crystal  system  functional  remark  result
reaction H2* → 2 H* on Ru(0001) precovered with 1.9 dmpd per nm²  1.59 nm² cell, dmpd: 2,4-dimethylpentadienyl  RPBE//rev-vdW-DF2  -  reverse activation energy relative to the separately adsorbed products 0.65 eV; saddle-point energy with respect to the gaseous reactant 0.03 eV
elementary step Si2H6(ad) → SiH3SiH2(ad) + H(ad) on acac-modified Rh(111) (ligand density 1.9 nm⁻²)  1.57 nm² cell, acac: acetylacetonate  rev-vdW-DF2  this method missed its lab check on clean surfaces' barriers; a bond is so stretched that an adsorbate may be little more than its pieces; an adsorbed state may be short-lived; the saddle is mainly another motion than the bond's breaking  reverse activation energy relative to the separately adsorbed products 4.54 eV
the reaction MoF6* → MoF5* + F* on Mo(110) precovered with 23.2 B per nm²  1.12 nm² cell  optB88-vdW//rev-vdW-DF2  the same calculation in rev-vdW-DF2 missed its lab check on clean surfaces' barriers; a ligand has nearly left the adsorbed molecule; only an estimate, as no saddle converged  reverse activation energy relative to the separately adsorbed products 1.74 eV
surface reaction TiCl3_ad → TiCl2_ad + Cl_ad on Si-precovered, Si-terminated C54-TiSi2(111) (13.2 Si_ad nm⁻²)  lateral cell area: 1.36 nm²  r²SCAN+rVV10//rev-vdW-DF2  the same calculation in rev-vdW-DF2 missed its lab check on clean surfaces' barriers; the surface itself rearranges; an adsorbed state may be short-lived; the search may have missed a lower arrangement of the layer  reverse activation energy relative to the separately adsorbed products 1.34 eV